First-principles data

Hf3GaN2 (P63/mmc), C substituting for N, 1 in 16; HSE06; substitution energy 1.23 eV
YAgZrS4 (Imma, orthorhombic), iodine replacing sulfur (next to 1 Ag, 2 Y and 1 Zr), 1 in 16; HSE06 (remark: doubtful: it includes the strain energy of another functional's geometry); substitution energy 1.13 eV
Ge3SiC (Cm, monoclinic), phosphorus replacing carbon (next to 3 Ge and 1 Si), 1 in 6; r2SCAN; substitution energy -1.24 eV
Co21B6Sn2 (Fm-3m, cubic), manganese replacing cobalt (12-fold site), 1 in 21; BEEF-vdW (remark: doubtful: it includes the strain energy of another functional's geometry); substitution energy 0.21 eV
η-Ti4Cu2O, iron replacing titanium (6-fold site), 1 in 16; r2SCAN (remark: doubtful: the cells may be in different spin or electronic states, so their differences needn't come from the stated change); substitution energy 0.77 eV
TiTaMo2 (P4/mmm, tetragonal), niobium replacing tantalum, 1 in 8; HSE06; substitution energy 0.06 eV
L12 Pd3Sn, lead replacing tin, 1 in 8; PET-OMat-S (machine-learned potential); substitution energy 0.93 eV
L12 titanium trialuminide, hafnium replacing titanium, 1 in 8; PBEsol; substitution energy 0.05 eV
Y2Pt3Pd3 (Pmmm, orthorhombic), silver replacing platinum (site 3 of 3), 1 in 12; r2SCAN; substitution energy 0.70 eV
Hf3Mn2Ag (P4/mmm), Au substituting for Ag, 1 in 4; PBEsol; substitution energy -0.92 eV
Sr3V2O8 (R-3m), Bi substituting for V, 1 in 4; optB86b-vdW (remark: doubtful: it includes the strain energy of another functional's geometry); substitution energy 8.19 eV
chalcopyrite CdSnAs2 (I-42d), Zr substituting for Sn, 1 in 8; PBEsol; substitution energy -0.44 eV
Zr4NiC3 (P63/mmc, hexagonal), chlorine replacing carbon (site 1 of 2), 1 in 18; r2SCAN; substitution energy 0.24 eV
SrPt2B (P3212, trigonal), nitrogen replacing boron, 1 in 9; PET-OMAD-S (machine-learned potential); substitution energy 1.59 eV
Ta2Mo3CrC6 (P3m1, trigonal), boron replacing carbon (site 1 of 6), 1 in 24; PBEsol; substitution energy 1.03 eV
In2SnO5 (Cmcm, orthorhombic), germanium replacing indium, 1 in 8; PET-MAD-S 1.6 (machine-learned potential); substitution energy 0.61 eV
BaPt2P3 (P21/c, monoclinic), palladium replacing platinum (site 1 of 3), 1 in 8; BEEF-vdW (remark: doubtful: it includes the strain energy of another functional's geometry); substitution energy 0.56 eV
Ti3Zn3N (Fd-3m, cubic), hafnium replacing titanium, 1 in 12; vdW-DF-cx (remark: doubtful: it includes the strain energy of another functional's geometry); substitution energy 0.10 eV
Yb3Si5 (P31m, trigonal), tin replacing silicon (3-fold site), 1 in 15; r2SCAN; substitution energy 0.63 eV
InAs (indium arsenide), antimony replacing indium, 1 in 16; vdW-DF3-opt1 (remark: doubtful: it includes the strain energy of another functional's geometry); substitution energy 1.62 eV
SrPd6Sb4 (P-6m2, hexagonal), europium replacing strontium, 1 in 6; PET-OMat-S (machine-learned potential); substitution energy -0.15 eV
NbPd5Ag2 (I4/mmm, tetragonal), indium replacing palladium (next to 4 Ag, 2 Nb and 6 Pd), 1 in 20; PET-MAD-S 1.6 (machine-learned potential); substitution energy 0.23 eV
ZrTiSe4 (P2/m, monoclinic), tantalum replacing zirconium, 1 in 4; vdW-DF-cx (remark: doubtful: it includes the strain energy of another functional's geometry); substitution energy 1.59 eV
Ag6InSb (P4/mmm, tetragonal), lithium replacing silver (next to 8 Ag, 2 In and 2 Sb), 1 in 24; HSE06; substitution energy -0.72 eV